According to r2SCAN+rVV10, Me2S adsorbed on α-cristobalite SiO2(101) with 4.9 single silanols per nm² (coverage 0.61 per nm², intact) has a deformation energy of the surface of 0.10 eV, an adsorbate deformation energy of 0.00 eV, an adsorbate-surface interaction energy relative to the deformed fragments of -0.73 eV and a nonlocal dispersion contribution to the adsorption energy of -0.22 eV.